{"formula": "W (110), bare", "case": "reaction Hf(NMe2)4 → C8H23HfN4* + H* (by C-H scission; Hf(NMe2)4 = tetrakis(dimethylamido)hafnium) at a full inhibitor layer of chlorotrimethylsilane (bound by SiMe3Cl → SiC3H9* + Cl*; 2.0 per nm²), less one molecule per cell,, A = 1.48 nm² per cell", "xc": "r2SCAN+rVV10", "remark": "an unconfirmed saddle; the inhibitors move aside, over an unknown barrier", "net Bader charge of the reacting W atom at the TS [e]": 0.22, "net Bader charge of the reacting C atom at the TS [e]": 0.19, "net Bader charge of the reacting H atom at the TS [e]": -0.19}